Calculated properties

Calculations on the (110) fluorite-type lutetium dihydride surface in Fm3̄m (14.2 Å thick layer) with PBEsol yield a density of states within about 0.2 eV of the Fermi energy of 0.203 states/eV per atom.